PBEsol ΔSCF on r2SCAN geometries run on HfZrO4 (Pc), Ta on Hf's site next to a vacancy of Hf, polar orthorhombic phase, Hf and Zr in alternate (001) planes, charge -1, atom: O with 1 O at 1.48 Å and 1 Zr at 2.14 Å, 1.7 Å from the defect (remark: such values missed their lab check) finished: core-level O 1s binding-energy shift (relative to the same site in the perfect crystal) = 1.14 eV, core-level O 1s binding-energy shift (relative to the mean over O's sites in the perfect crystal) = 0.91 eV